| compound | symmetry | functional | remark | result |
|---|---|---|---|---|
| CsLiZrF6 | P-31c, #163 | TPSS | - | directionally averaged hole effective mass (harmonic mean) 2.276 m_0 |
| TaFeNi2 | Amm2, #38 | r²SCAN | - | heat of formation -0.14 eV per atom |
| InTeO3H | P-1, #2 | MGGAC | - | theoretical band-gap energy 2.65 eV |
| ordered Ge0.75Sn0.25Se0.5Te0.5 | P4mm, #99 | MS0 | doubtful: it includes the strain energy of another functional's geometry | heat of formation -0.13 eV per atom |